First-principles data

BaPdO3 (P63/mmc, no. 194) / LDA / average electron effective mass: 0.90 m_e
AgCuZnSiSe4 (I-4, no. 82), biaxially strained by -0.5% in the (100) plane / PET-MAD-S 1.6 (machine-learned potential) / strain energy: 0.264 meV/atom / average in-plane stress (σxx + σyy)/2 (tensile > 0): -0.353 GPa
Ti3V3MoW2Co3 (Imm2) / PBEsol / polycrystalline longitudinal sound velocity: 6.028 km s⁻¹ / isotropic aggregate VS: 3.201 km s⁻¹ / Debye temperature ΘD from the average sound velocity: 449.3 K
ordered Mg0.2Hg0.8S0.8Se0.2 (R3m, no. 160), biaxially strained by +0.8% in the (0001) plane / HSE06 / theoretical minimum vertical band gap: 0.747 eV / strain energy: 1.030 meV/atom / average in-plane stress (σxx + σyy)/2 (tensile > 0): 0.792 GPa
MoMn2Pt (P4/mmm), on the lattice of CrMn2Pt / PBEsol+DMFT / theoretical bandgap: 0.00 eV
NaCdPSe4 (I-4, no. 82), same cell size and shape as NaCdPS4 / DSH / theoretical minimum vertical band gap: 3.633 eV
Cd2SnZn2Te5 (Imm2, no. 44) / HSE06 / theoretical minimum vertical band gap: 1.796 eV
RbInO2 (R-3m, no. 166) / PET-OMAD-S (machine-learned potential) / stiffness matrix element C44: 38.12 GPa / Poisson's ratio (Voigt–Reuss–Hill average): 0.278 / polycrystalline longitudinal sound velocity: 4.981 km s⁻¹ / isotropic aggregate VS: 2.763 km s⁻¹ / Debye temperature ΘD from the average sound velocity: 368.4 K
AuCu3 (Pmmm) / PET-OMat-S (machine-learned potential) / shear modulus (VRH average): 35.94 GPa / aggregate Young's modulus Y (VRH): 99.38 GPa / Poisson's ratio (Voigt–Reuss–Hill average): 0.382 / polycrystalline longitudinal sound velocity: 3.968 km s⁻¹ / isotropic aggregate VS: 1.731 km s⁻¹ / Debye temperature ΘD from the average sound velocity: 244.9 K [observed: AuCu3 (fcc, Fm-3m): Young's modulus 114.74 GPa (polycrystal); AuCu3 (ordered L1_2, Pm-3m): Debye temperature 285 K (calorimetric)]
Ta3Se2 (I4/mmm, no. 139) / rVV10 (remark: without LO-TO splitting) / ω_max(Γ): 216 cm⁻¹
Nb3V (Cmcm, no. 63) / PBEsol / unit cell dimension a: 8.929 Å / lattice parameter b: 9.166 Å / cell parameter along the c axis: 3.210 Å / density: 8.336 g/cm3 / average nearest-neighbor distance ⟨dNN⟩: 2.726 Å
ordered In0.5Ga0.5S0.25Se0.75 (Cm, no. 8) / r²SCAN+D3(BJ)-ATM+SOC / ΔHf: -0.68 eV/atom
Sc3In2YN6 (P-3m1, no. 164) / PBEsol (remark: doubtful: two programs disagree under PBEsol) / c-axis lattice thermal conductivity at 300 K: 6.864 W/(m·K)
Ba2Lu2O5 (P4/mmm, no. 123), external pressure of 8 GPa / r2SCAN (remark: without LO-TO splitting) / ω_max(Γ): 784 cm⁻¹
MnCo2Pb (Fm-3m, no. 225) / HSEsol (remark: doubtful) / lowest optical-branch frequency at the BZ center (negative for an imaginary mode): 147.8 cm⁻¹
ordered Mg0.75Zn0.25Se0.5Te0.5 (Amm2, no. 38) / PBEsol (remark: without LO-TO splitting) / ω_max(Γ): 297 cm⁻¹